Calculated properties

Formula & Space group & Case & Functional & Remark & Result \\
\hline
hydroxylated (001) surface of monoclinic ZrO$_{2}$ with 7.5 bridging OH groups per nm² & - & surface O atom (bonded to 2 Zr, and to Zr of the adsorbate; 0.6 Å below the adsorbate-free surface's top heavy atom; one of 2 alike) beside the adsorbed product of the step O-H* + Zr(NEtMe)4 → O-Zr(NEtMe)3* + HNEtMe, 0.93 nm⁻² coverage & r²SCAN+rVV10 & the product may have lower forms & shortest bond length O-Zr 2.05 Å; longest bond length O-Zr 2.17 Å; bond length O-Zr (to the adsorbate) 2.17 Å \\
B-O$_{5}$Ta$_{2}$ & - & copper dopant on a tantalum site & r²SCAN with HSE06 band edges & a further charge may be stable; this method missed its lab check & highest stable charge 3 e \\
Co(0001) (clean surface) & - & I atom (bonded to C, and to 2 Co of the surface) of intact adsorbed EtI, 1.19 nm⁻² coverage & RPBE ΔSCF on r²SCAN+rVV10 geometries & its lab check passed, but had no case like this; at best metastable, as a reacted form is lower & core-level I 3d5/2 binding energy (from the Fermi level, calibrated to one measured line) 620.56 eV \\
amorphous mixed oxide of indium, gallium and zinc in the atomic proportions 3:2:1 & - & O atom (bonded to 2 In and 1 Ga; 3.09 Å from the defect) at an O vacancy holding one H (charge +1; as H on metal; the missing O was bonded to 1 In, 1 Ga and 2 Zn; nearest metals In at 2.0 Å, Zn at 2.1 Å, Zn at 2.3 Å, Ga at 2.5 Å and In at 3.6 Å) & LAK on r²SCAN geometries & such values missed their lab check; a learned potential made the glass; includes a lasting rearrangement of the glass & quadrupole coupling C_Q of ¹⁷O 3.54 MHz \\
the gas-phase reaction CH3C(CH3)NCHCH2 → CH3C(CH3)N + CH2CH & - & - & a collision-limit estimate on ωB97M(2)//PBE0-D3(BJ) with Lindemann falloff & not checked against measurements & log10 of an upper bound on the rate constant in s⁻¹ (300 °C, in 100 Pa of N2) -14.3 \\
hexagonal NV & P-6m2 & one extra Ta atom, occupying a V site after displacing its V atom & r2SCAN & - & Bader charge of Ta 1.95 e; magnetic moment of Ta 0 μB; relaxation volume 24.5 Å³; shortest Ta-N distance 2.08 Å; shortest Ta-V distance 2.68 Å \\
a parallel bilayer of CdI2-type ZnBr2 on SnSe2 in AbC BcA stacking & - & sites lettered from the bottom, anions in capitals, strained to a common lattice & HSE06-D3(BJ) on r²SCAN+rVV10 geometries & not checked against measurements; sensitive to the layer spacing, which this method didn't relax & energy relative to AbC AbC stacking 7.45 meV per unit cell \\
gas-phase reaction InMeF2 → InF2 + Me & - & - & a collision-limit estimate on PBE0-D3(BJ) & not checked against measurements & log10 of an upper bound on the high-pressure rate constant in s⁻¹ (200 °C) -10.8; log10 of an upper bound on the high-pressure rate constant in s⁻¹ (300 °C) -5.8; log10 of an upper bound on the high-pressure rate constant in s⁻¹ (400 °C) -2.3 \\
alpha-Al$_{2}$O$_{3}$ & - & hydrogen–hafnium defect pair (H$_{\mathrm{i}}$–Hf$_{\mathrm{Al}}$), charge +1, spin 1/2, about C1 symmetry, nucleus: Al with 6 O at 1.89 to 1.93 Å and 1 H at 1.93 Å, 1.93 Å from the atom with the most spin & r²SCAN on HSE06 geometries & this charge is never the stable one & quadrupole coupling eQVzz/h of ²⁷Al 0.58 MHz; net spin on the atom (in its Voronoi cell) -0.004 electrons \\
substitutional B on the Si site with added H near the SiO$_{2}$/Si(001) interface & - & 0.6 Å from interface 1 on the Si side & HSE06 & one site in one model; this method missed its lab check & isotropic Si-29 hyperfine coupling of the atom with the most spin (charge state -1) -237.8 MHz \\
the 180° domain wall on (110) in polar orthorhombic (Pca21) Hf0.5Zr0.5O2 & - & with the tetragonal pattern kept and the polar layers in register, cations ordered in planes that alternate along c & r2SCAN & not checked against measurements & wall energy 321.3 mJ/m²; barrier for the whole wall to move one step (with oxygen crossing the cation plane) 609.5 mJ/m²; change in polarization across the wall (with oxygen crossing the cation plane) 137.3 μC/cm² \\
Ni3Al & Pm-3m & L12 structure, in tension along [100], other stresses relaxed & PBEsol & past the first instability in PBEsol & lowest phonon frequency (over a small supercell's wavevectors without the translations, negative if imaginary, at 12.5% tensile strain) 1.38 THz; lowest phonon frequency (over a small supercell's wavevectors without the translations, negative if imaginary, at 20% tensile strain) -2.27 THz; lowest phonon frequency (over a small supercell's wavevectors without the translations, negative if imaginary, at 30% tensile strain) -4.16 THz \\
tetragonal O$_{3}$SrTi & I4/mcm & rhodium dopant on a titanium site, charge +1, spin 1, about C1 symmetry, nucleus: O with 1 Rh at 1.86 Å, 1 Ti at 2.16 Å and 2 Sr at 2.69 Å, 1.86 Å from the atom with the most spin & HSE06 & some of the distortion may be the host's own & principal ¹⁷O hyperfine value (smallest in size) 15.1 MHz; principal ¹⁷O hyperfine value (middle in size) -25.8 MHz; principal ¹⁷O hyperfine value (largest in size) -26.9 MHz; core-polarization part of the isotropic ¹⁷O hyperfine coupling 22.9 MHz \\
amorphous mixed oxide of indium, gallium and zinc in the atomic proportions 1:1:2 & - & Ga atom (bonded to 4 O; 3.00 Å from the defect) at an O vacancy (charge 0; the missing O was bonded to 2 In, 1 Ga and 1 Zn; nearest metals Ga at 1.6 Å, In at 1.9 Å, Zn at 2.3 Å, In at 2.7 Å and Ga at 3.0 Å) & r2SCAN & not checked against measurements; a learned potential made the glass; includes a lasting rearrangement of the glass; with the core hole its sign may differ & initial-state Ga 1s binding-energy shift (relative to its element's mean in the defect-free film) -0.16 eV; initial-state Ga 1s binding-energy shift (relative to the same atom without the defect) -0.06 eV \\
thermal ALD of HfSi on Si-terminated HfSi(210) (axes b < c < a) from Hf(N(CH3)2)3Cp, then Si2Cl6, then H2 & - & doses: 10 Pa for 2 s then 100 Pa for 10 s then 100 Pa for 10 s, with 5 s purges & a mean-field microkinetic model on RPBE//rev-vdW-DF2 (worse than guessing on published processes) & this model missed its lab check; the model has no sink for the precursor's carbon, so any that stays limits growth; some by-products' volatility is assumed; no growth of HfSi; that may be false, as this functional puts deposition too far uphill & net Hf growth per cycle (400 °C) 0.00 atoms/nm²; net Si growth per cycle (400 °C) 0.00 atoms/nm² \\
gaseous OF & - & name: oxygen monofluoride & binary-encounter-Bethe (BEB) theory on G0W0 levels//ωB97X-D3(BJ) & this method missed its lab check & peak total electron-impact ionization cross section 2.80 Å² \\
single Au adatom on bare rutile TiO2(110) & - & - & transition-state theory on PBEsol with r²SCAN+rVV10's prefactor & the same calculation in r2SCAN+rVV10 missed its lab check on barriers; depends on the slab's thickness & rate per path of hopping in the easiest direction (25 °C) 4.9e+08 s⁻¹; rate per path of hopping in the easiest direction (100 °C) 2.6e+09 s⁻¹; rate per path of hopping in the easiest direction (250 °C) 1.7e+10 s⁻¹; rate per path of hopping in the easiest direction (400 °C) 5e+10 s⁻¹ \\
gaseous Cu(NHMe) & - & name: (methylamido)copper & binary-encounter-Bethe (BEB) theory on G0W0 levels//ωB97X-D3(BJ) & not checked against measurements & peak total electron-impact ionization cross section 10.3 Å²; electron energy at the peak of the ionization cross section 90 eV \\
diamond cubic Si & Fd-3m & In on Si's site next to interstitial Ni, net spin 1 μB at charge 0 and 0 μB at charge -1, in a metastable form at charge -1 & HSE06 & such values missed their lab check & relaxation energy (charge 0, from the geometry of charge -1) 0.09 eV; Huang Rhys factor (charge 0, from the geometry of charge -1) 4.9; effective phonon energy (charge 0, along the 0/-1 configuration coordinate) 19 meV; relaxation energy (charge -1, from the geometry of charge 0) 0.09 eV; Huang Rhys factor (charge -1, from the geometry of charge 0) 4.7; effective phonon energy (charge -1, along the 0/-1 configuration coordinate) 19 meV \\
conversion of adsorbed CC(O)CCHO and adsorbed oxygen into adsorbed CC(O)CCO and adsorbed OH on Ir(100) & - & - & r²SCAN+rVV10//rev-vdW-DF2 & the same calculation in rev-vdW-DF2 missed its lab check; a much lower path may exist & activation barrier from the separately adsorbed reactants 1.65 eV \\
2H-MoS$_{2}$ & P6$_{3}$/mmc & chlorine–carbon defect pair (Cl$_{\mathrm{S}}$–C$_{\mathrm{S}}$), 2H polytype, at the measured lattice, charge -1, atom: Mo with 1 C at 1.99 Å, 4 S at 2.40 to 2.42 Å and 1 Cl at 2.56 Å, 2.0 Å from the defect & PBEsol ΔSCF on r²SCAN geometries & such values missed their lab check, which had only other elements & core-level Mo 3d binding-energy shift (relative to the perfect crystal) -0.48 eV \\
amorphous mixed oxide of indium, gallium and zinc in the atomic proportions 3:1:2 & - & Zn atom (bonded to 4 O; 2.82 Å from the defect) at interstitial H (charge -1; as a hydroxyl; nearest metals Ga at 2.3 Å, Zn at 2.5 Å, In at 2.6 Å, In at 2.8 Å and Zn at 2.8 Å) & r2SCAN & not checked against measurements; a learned potential made the glass; it may ionize in a larger cell; metals trap two of the electrons, and in HSE06 such forms are almost never as stable as charge +1; without the cell's charged background, about 0.2 eV higher per unit of positive charge; with the core hole its sign may differ & initial-state Zn 1s binding-energy shift (relative to its element's mean in the defect-free film) -0.09 eV; initial-state Zn 1s binding-energy shift (relative to the same atom without the defect) 0.23 eV \\
wurtzite AlN alloyed with In and La at 16.7% and 16.7% of the cation sites, respectively & - & 0 GPa, Al$_{32}$In$_{8}$La$_{8}$N$_{48}$ quasirandom supercell, single configuration & HSE06 on r²SCAN+rVV10 geometries & this method missed its lab check & calculated band gap (counting any defect levels) 2.81 eV \\
wurtzite GaN alloyed with Sr and Si at 4.17% and 4.17% of the cation sites, respectively & - & zero external stress, single Ga$_{44}$Sr$_{2}$Si$_{2}$N$_{48}$ SQS cell, concerted ferroelectric switching via layered hexagonal geometry & r²SCAN+rVV10 & not checked against measurements & switching barrier 489.5 meV per formula unit; energy of the reversed state relative to the start, with the dopants left in place 2.4 meV per formula unit; spontaneous polarization (half the charge switched along c) 132.6 μC/cm² \\